Calculated properties

CsSe3S3 in P-1 by HSE -> calculated direct band gap 1.82 eV
monoclinic Cs2Ba2SrO4 (cesium barium strontium oxide) in #12 by HSE -> calculated direct band gap 2.58 eV, calculated electronic band gap Eg with SOC included 2.47 eV